{"compound": "Y5Ir4In", "space_group": "P4/mmm", "system": "(110) facet, 9.4 Å thick film", "method": "r2SCAN+SOC", "remark": "doubtful: it includes the strain energy of another functional's geometry", "E_surf [J/m2]": 1.30}
{"compound": "Ag2SnSe3", "space_group": "Cmc21", "system": "(010) facet, 7.3 Å thick film", "method": "DFT-LDA", "remark": "doubtful: it includes the strain energy of another functional's geometry", "E_surf [J/m2]": 0.23}
{"compound": "La2CuSi2", "space_group": "C2/m", "system": "(010) facet, 6.3 Å thick film", "method": "HSE06 hybrid DFT", "remark": "doubtful: it includes the strain energy of another functional's geometry", "E_surf [J/m2]": 1.30}
{"compound": "MnRh2Al", "space_group": "Fm-3m", "system": "(110) surface, 6.3 Å film", "method": "DFT-LDA", "remark": "doubtful: it includes the strain energy of another functional's geometry", "E_surf [J/m2]": 2.58}
{"compound": "Ti2CoGa3", "space_group": "P63/mmc", "system": "(10-10) surface, 13.0 Å film", "method": "r2SCAN+rVV10", "E_surf [J/m2]": 1.81}
{"compound": "SrCaO2", "space_group": "P4/mmm", "system": "(110) facet, 12.4 Å thick film", "method": "PET-MAD-S 1.6 (machine-learned potential)", "E_surf [J/m2]": 0.61}
{"compound": "Ga4P3Sb", "space_group": "I-42m", "system": "(100) facet, 14.0 Å thick film", "method": "HSE06 hybrid DFT", "remark": "doubtful: it includes the strain energy of another functional's geometry", "E_surf [J/m2]": 1.30}
{"compound": "Ag2In5Sn", "space_group": "Cm", "system": "(010) facet, 4.8 Å thick film", "method": "MACE-MPA-0 (machine-learned potential)", "E_surf [J/m2]": 0.42}
{"compound": "SrPtCuAs2", "space_group": "P4/nmm", "system": "(100) facet, 6.5 Å thick film", "method": "DFT (PBEsol)", "E_surf [J/m2]": 0.94}
{"compound": "CaPtZn3", "space_group": "Cmcm", "system": "(110) facet, 20.5 Å thick film", "method": "PET-OMAD-S (machine-learned potential)", "E_surf [J/m2]": 0.95}
{"compound": "LaBiO2Se", "space_group": "P21/m", "system": "(010) facet, 4.1 Å thick film", "method": "r2SCAN meta-GGA", "E_surf [J/m2]": 0.53}
{"compound": "AuGa", "space_group": "Pnma", "system": "(110) facet, 7.8 Å thick film", "method": "SG4", "remark": "doubtful: it includes the strain energy of another functional's geometry", "E_surf [J/m2]": 0.97}